Formula; Space group; Theory; ΔHf [eV atom⁻¹]
MgZn11Al; C2/m; r²SCAN; 0.01